Crystal; Symmetry; Functional; Bulk modulus [GPa]
K2Mg(SO4)2·6H2O; P21/c; r2SCAN; 27
YMg5Pd2; Immm; r2SCAN; 62
HfVB2; Amm2; r2SCAN; 219
Ba2Se3S; P1; r2SCAN+rVV10; 36
C6H10INO2; P-1; r2SCAN+rVV10; 12
L10 PdZn; P4/mmm; r2SCAN; 162
C32H24Br4N8O10Zn; P-1; r2SCAN+rVV10; 20
Ti2VGe6; C222; r2SCAN; 132
KYb(CO3)2; C2/c; r2SCAN; 64
Mg16MnAl12; Cm; r2SCAN; 55
VMoIrSi; F-43m; r2SCAN; 273
NiIrAsO6; P-31c; r2SCAN+U; 165